First-principles data

tetragonal Cd2CuTi2Zr in I4/mmm, no. 139, in the unit cell of ZrTi2CuIn2 by MACE-MPA-0 (machine-learned potential) → lowest optical phonon at the zone centre (negative if imaginary) 49.47 cm⁻¹
CsH2I in Pmmn by SevenNet-0+D3(BJ) (machine-learned potential) (remark: doubtful: it relaxed to a cell whose proportions differ from the given one's by over 8%) → lowest optical phonon at the zone centre (negative if imaginary) 12.75 cm⁻¹
tetragonal TaLaPO in P4/nmm, no. 129 by HSE03+SOC → lowest optical phonon at the zone centre (negative if imaginary) 55.31 cm⁻¹
rhombohedral ordered In0.75Ga0.25P0.75Sb0.25 in R3m, no. 160, +1.5% [1-100] uniaxial strain by GGA-PBEsol → lowest optical phonon at the zone centre (negative if imaginary) 37.24 cm⁻¹
monoclinic PtSrBaBr in P2_1/m, no. 11 by GGA-PBEsol → lowest optical phonon at the zone centre (negative if imaginary) 48.65 cm⁻¹
rhombohedral ScYO2 in R-3m, no. 166 by PET-OMat-S (machine-learned potential) → lowest optical phonon at the zone centre (negative if imaginary) 170.8 cm⁻¹
trigonal SnGe2SeTe2 in P3m1, no. 156 by LDA → lowest optical phonon at the zone centre (negative if imaginary) 60.94 cm⁻¹
monoclinic B2S2Te9 in C2, no. 5 by rVV10 → lowest optical phonon at the zone centre (negative if imaginary) 23.67 cm⁻¹
cubic Zn2PtHf in Fm-3m, no. 225 by GGA-PBEsol → lowest optical phonon at the zone centre (negative if imaginary) 84.27 cm⁻¹
trigonal ZnCoPb2O2Se2 in P3m1, no. 156 by GGA-PBEsol (remark: not the ground state) → lowest optical phonon at the zone centre (negative if imaginary) 33.68 cm⁻¹
B4P2AsSb in P-4m2 by GFN1-xTB (tight binding) → lowest optical phonon at the zone centre (negative if imaginary) 103.4 cm⁻¹
rhombohedral In5N2As2Sb in R3m, no. 160 by r²SCAN → lowest optical phonon at the zone centre (negative if imaginary) 25.51 cm⁻¹